Calculated properties

Task: estimate the r²SCAN+rVV10 result for a 6-atom Ru cluster on Ru(0001) (lowest form found, unreacted with the surface) (remark: this method missed its lab check; a larger cell may hold a lower, longer shape).
Answer: fragmentation energy into adsorbed clusters of 4 and 2 atoms 1.73 eV

Task: estimate the GGA-PBEsol result for Ir_6 on single-layer WSe2 (lowest form found, unreacted with the surface) (remark: the same calculation in r2SCAN+rVV10 missed its lab check; rests on an intact structure that is metastable against reacting with the surface).
Answer: fragmentation energy into adsorbed clusters of 4 and 2 atoms 5.20 eV

Q: What does GGA-PBEsol give for Ru_6 on single-layer WS2 (lowest form found, unreacted with the surface) (remark: the same calculation in r2SCAN+rVV10 missed its lab check; rests on an intact structure that is metastable against reacting with the surface; its magnetic state differs between methods)?
A: The fragmentation energy into adsorbed clusters of 4 and 2 atoms is 2.77 eV.

Task: estimate the r²SCAN+rVV10 result for Rh_6 on single-layer MoSe2 (lowest form found, unreacted with the surface) (remark: this method missed its lab check; rests on an intact structure that is metastable against reacting with the surface).
Answer: fragmentation energy into adsorbed clusters of 4 and 2 atoms 2.35 eV and fragmentation energy into adsorbed clusters of 3 and 3 atoms 3.08 eV

Q: What does HSE06+D3(BJ)//r²SCAN+rVV10 give for a 6-atom W cluster on α-cristobalite SiO2(101) at 4.9 F nm⁻² (lowest form found, unreacted with the surface) (remark: the same calculation in r2SCAN+rVV10 missed its lab check; a much lower form may have been missed; rests on an intact structure that is metastable against reacting with the surface)?
A: The fragmentation energy into adsorbed clusters of 4 and 2 atoms is 8.22 eV.

Task: estimate the rev-vdW-DF2 result for a 6-atom Sn cluster on bare Si(100), with buckled dimers (p(2×2)) (lowest form found, unreacted with the surface) (remark: the same calculation in r2SCAN+rVV10 missed its lab check; a larger cell may hold a lower, longer shape; the flat form isn't level).
Answer: fragmentation energy into adsorbed clusters of 4 and 2 atoms 0.43 eV and fragmentation energy into adsorbed clusters of 3 and 3 atoms 0.04 eV

Task: estimate the rev-vdW-DF2 result for an adsorbed molybdenum cluster of 6 atoms on clean GaN(10-10) (lowest form found, unreacted with the surface) (remark: the same calculation in r2SCAN+rVV10 missed its lab check; a larger cell may hold a lower, longer shape; rests on an intact structure that is metastable against reacting with the surface; the flat form isn't level).
Answer: fragmentation energy into adsorbed clusters of 4 and 2 atoms 2.14 eV and fragmentation energy into adsorbed clusters of 3 and 3 atoms 2.92 eV

Q: What does r²SCAN+rVV10 give for Ir_6 supported on β-Si3N4 (10-10) with 4.5 NH2 per nm² and 4.5 NH per nm² (lowest form found, unreacted with the surface) (remark: this method missed its lab check; may include a change of the surface itself; an atom lies within the surface; rests on an intact structure that is metastable against reacting with the surface)?
A: The fragmentation energy into adsorbed clusters of 4 and 2 atoms is 3.94 eV and the fragmentation energy into adsorbed clusters of 3 and 3 atoms is 3.78 eV.

Q: What does rev-vdW-DF2 give for Mn_6 on single-layer MoS2 (lowest form found, unreacted with the surface) (remark: the same calculation in r2SCAN+rVV10 missed its lab check; rests on an intact structure that is metastable against reacting with the surface)?
A: The fragmentation energy into adsorbed clusters of 4 and 2 atoms is 1.32 eV and the fragmentation energy into adsorbed clusters of 3 and 3 atoms is 1.56 eV.

Q: What does GGA-PBEsol give for 6-atom Sb nucleus on a W(110) substrate (lowest form found, unreacted with the surface) (remark: the same calculation in r2SCAN+rVV10 missed its lab check; a larger cell may hold a lower, longer shape)?
A: The fragmentation energy into adsorbed clusters of 4 and 2 atoms is 0.09 eV.

Task: estimate the RPBE result for supported Rh_6 cluster on bare β-phase Mo2N(001) (lowest form found, unreacted with the surface) (remark: the same calculation in r2SCAN+rVV10 missed its lab check; rests on an intact structure that is metastable against reacting with the surface).
Answer: fragmentation energy into adsorbed clusters of 4 and 2 atoms 0.42 eV and fragmentation energy into adsorbed clusters of 3 and 3 atoms 0.41 eV